DFT results

Al (aluminium) in Fm-3m, H-O interstitial pair, 108-site supercell, pair separation 2.64 Å, 1 common host neighbor, H coordinated by 4 Al and O by 4 Al; PBEsol on rescaled r²SCAN geometries (remark: not checked against measurements; takes r2SCAN's k-mesh correction, which is too large for this functional); Eb (positive if bound) 0.057 eV